Sc3Mg3Pt2 (P-62m) was studied in DFT (r2SCAN), where its volume equals 20.4 Å³ per atom.
Interstitial Pd in BaSn3O4 (P-62c) was studied in r2SCAN, against HSE06's band edges, where its E_C − E_D equals 1.94 eV, its acceptor CTL w.r.t. VBM equals 2.24 eV and its deepest defect level measured from the nearest band edge equals 0.62 eV.
Within DFT (r2SCAN), Li2BaGeTe4 (I-42m) is found to have a heat of formation of -1.03 eV/atom.
Within DFT (r2SCAN), Sr2MgWO6 (I4/m) is found to have a heat of formation of -3.02 eV/atom.